Compound	Case	Method	Remark	Surface-normal component of the infrared intensity per cell [km/mol]
α-cristobalite SiO2(101) with 4.9 single silanols per nm²	band of the antisymmetric C-H stretch of CH3 bonded to C (4 modes per cell) at the reacting site after the step O-SiMe3* + AlMe2(OiPr) → O-AlMe(OiPr)* + SiMe4 (earlier: SiMe3(NMe2) binds at O-H and loses NMe2 as HNMe2), 1.6 nm² cell	PBEsol	not checked against measurements; the product may have lower forms	18